Simulation summary

optB88-vdW gives a neutral nitrogen vacancy (next to 3 Nb and 3 Ta) in N₄Nb₂TaTi (space group P3m1, No. 156) (32-atom simulation cell) a DOS within ~0.4 eV of EF of 0.380 states/eV per atom. vdW-DF-cx gives a neutral selenium vacancy (site 3 of 3) in Pt₄S₃Se₃Te₂ (space group Pm, No. 6) (24-atom simulation cell) a DOS within ~0.4 eV of EF of 0.289 states/eV per atom. DFT-LDA gives lead incorporated on the hafnium sublattice (site 1 of 2) in Hf₃N₄Zr (space group Imm2, No. 44) (with 16.7% lead) a DOS within ~0.4 eV of EF of 0.286 states/eV per atom. DFT-LDA gives C substituting for N (next to 2 Ti and 4 Zr) in Zr4Ti4N5 (space group P-4m2) (20% C) a DOS within ~0.4 eV of EF of 0.591 states/eV per atom. DFT (r2SCAN) gives a neutral Sn-on-Se antisite in SnPt2Se6 (space group R-3) (36-atom cell) a DOS within ~0.4 eV of EF of 0.199 states/eV per atom. DFT (r2SCAN) predicts that 3R-calcium disilicide (space group R3̄m, No. 166) (remark: doubtful: the average over energy may be far from the value at the Fermi level itself, and can even change the other way) has a DOS within ~0.4 eV of EF of 0.169 states/eV per atom. PBE+D3(BJ) gives a neutral bismuth vacancy in BiLi₅ (space group R32, No. 155) (24-atom simulation cell) a DOS within ~0.4 eV of EF of 0.409 states/eV per atom. PBE+D3(BJ) gives Sc substituting for Y in YCI (space group C2/m) (25% Sc) a DOS within ~0.4 eV of EF of 0.262 states/eV per atom. r²SCAN+D3(BJ) gives a neutral niobium vacancy in NbS₄W (space group P6̄m2, No. 187) (24-atom simulation cell) a DOS within ~0.4 eV of EF of 0.265 states/eV per atom. vdW-DF predicts that Pt4S2SbSe5 (space group Cm) (close pair) has a DOS within ~0.4 eV of EF of 0.244 states/eV per atom. DFT (PBEsol) gives a neutral Hf-on-Zr antisite in HfZrCN (space group P3m1) (36-atom cell) a DOS within ~0.4 eV of EF of 0.312 states/eV per atom. DFT (PBEsol) gives a neutral P-on-In antisite in In4P3N (space group P-43m) (32-atom cell) a DOS within ~0.4 eV of EF of 0.067 states/eV per atom. rSCAN predicts that Ca₂Cd₆GeSi (space group P4mm, No. 99) has a DOS within ~0.4 eV of EF of 0.359 states/eV per atom. DFT (PBE) gives Fe₃Ta (space group Fm3̄m, No. 225) a DOS within ~0.4 eV of EF of 0.625 states/eV per atom, a spin polarization P close to the Fermi level of 0.28 %, a polycrystalline shear modulus in the Voigt-Reuss-Hill approximation of 83.68 GPa, a Hill-averaged Young's modulus of 222.0 GPa, a largest normal-mode wavenumber at the simulation cell's Brillouin-zone center of 240.5 cm⁻¹ and a largest atomic spin magnetic moment of 2.593 μB. DFT (r2SCAN) gives CuO₂Sn (space group P4mm, No. 99) (remark: doubtful) a DOS within ~0.4 eV of EF of 0.331 states/eV per atom. DFT (PBE) gives a neutral tellurium vacancy (next to 2 Ag, 3 Ta and 7 Te) in AgLiTa₂Te₆ (space group C2/m, No. 12) (30-atom simulation cell) a DOS within ~0.4 eV of EF of 0.308 states/eV per atom.